Computed values

1. Si–Si oxidation by ClO⁻(aq) in silicon modeled as the Si(OH)₃-SiH₃ cluster, 3 further explicit waters, etchant at 1 mol/L, one-step oxidation: ωB97M-V/C-PCM//B3LYP-D4 (remark: this method missed its lab check; the change with temperature is unreliable) base-10 logarithm of the per-bond Eyring rate in s⁻¹ at 80 °C and an etchant concentration of 1 mol L⁻¹ 6.1
2. wet-chemical oxidation of the Si-H bond in SiH₃-H with an aqueous H₂O₂ solution, 3 further explicit waters, etchant at 1 mol/L, one-step oxidation: ωB97M-V/C-PCM//B3LYP-D4 (remark: this method missed its lab check; the change with temperature is unreliable) base-10 logarithm of the per-bond Eyring rate in s⁻¹ at 80 °C and an etchant concentration of 1 mol L⁻¹ -9.5
3. the aqueous cleavage of the Si-O bond of SiF3-OSO2OH (a cluster model of SiO2 in sulfuric acid) by OH⁻, 3 further explicit waters, etchant at 1 mol/L, associative path: LC-ωPBE-D3(BJ)/SMD//B3LYP-D4 (remark: this method missed its lab check; the change with temperature is unreliable) base-10 logarithm of the per-bond Eyring rate in s⁻¹ at 80 °C and an etchant concentration of 1 mol L⁻¹ 9.2
4. cleavage of the Hf–O bond of the hafnium silicate cluster model Hf(OH)₃-OSi(OH)₃ by HF₂⁻ in water, 3 further explicit waters, etchant at 1 mol/L, a path on which the metal first binds the new group: ωB97M-V/C-PCM//B3LYP-D4 (remark: this method missed its lab check; the change with temperature is unreliable; rough, as its top isn't a saddle; the metal has fewer neighbors than in many solids, so may react far more easily than its film; the metal may hold too few waters; ωB97M-V's barriers on metals are below measured ones; forms with a further bridge, which can be much lower, were left out) base-10 logarithm of the per-bond Eyring rate in s⁻¹ at 80 °C and an etchant concentration of 1 mol L⁻¹ 0.9
5. H₂O₂-mediated oxidation of the SiGe model compound GeH(SiH₃)F–H at the Ge–H bond in water, 3 further explicit waters, etchant at 1 mol/L, multistep oxidation: r2SCAN-D4/SMD//B3LYP-D4 (remark: this method missed its lab check; the change with temperature is unreliable; ωB97M-V's barriers for Ge and SiGe are far above those from measured etch rates) base-10 logarithm of the per-bond Eyring rate in s⁻¹ at 80 °C and an etchant concentration of 1 mol L⁻¹ -2.8
6. the aqueous cleavage of the Si-O bond of Si(OH)2F-OSi(OH)3 (a cluster model of SiO2) by NH3, 3 further explicit waters, etchant at 1 mol/L, associative path: LC-ωPBE-D3(BJ)/SMD//B3LYP-D4 (remark: this method missed its lab check; the change with temperature is unreliable) base-10 logarithm of the per-bond Eyring rate in s⁻¹ at 80 °C and an etchant concentration of 1 mol L⁻¹ -1.4
7. the aqueous cleavage of the Si-O bond of Si(CH2SiH3)(OH)2-OSiH3 (a cluster model of a low-k film or a silane's monolayer) by F⁻, 3 further explicit waters, etchant at 1 mol/L, associative path: r2SCAN-D4/SMD//B3LYP-D4 (remark: this method missed its lab check; the change with temperature is unreliable) base-10 logarithm of the per-bond Eyring rate in s⁻¹ at 80 °C and an etchant concentration of 1 mol L⁻¹ 2.5
8. the aqueous cleavage of the Ga-O bond of Ga(OH)2(H2O)-OSn(OH)3 (a cluster model of an oxide of In, Ga, Zn or Sn, such as IGZO or ITO) by oxalic acid, 3 further explicit waters, etchant at 1 mol/L, a path on which the metal first binds the new group: r2SCAN-D4/SMD//B3LYP-D4 (remark: this method missed its lab check; the change with temperature is unreliable; the metal has fewer neighbors than in many solids, so may react far more easily than its film; the metal may hold too few waters; ωB97M-V's barriers on metals are below measured ones; forms with a further bridge, which can be much lower, were left out) base-10 logarithm of the per-bond Eyring rate in s⁻¹ at 80 °C and an etchant concentration of 1 mol L⁻¹ 3.2